Computed values

| compound | symmetry | method | result |
|---|---|---|---|
| Sr-Mg-Al compound SrMg3Al | P21/m | r2SCAN | theoretical VBM–CBM gap 0.0 eV |
| manganese bismuth telluride (Bi2MnTe4) | R-3m | r²SCAN+rVV10 | shear modulus 18.9 GPa; elastic modulus 47.5 GPa; Poisson's ratio σ 0.26; density ρ 7.30 g/cc; bulk modulus B 30.9 GPa; elastic anisotropy (universal index) 0.83 |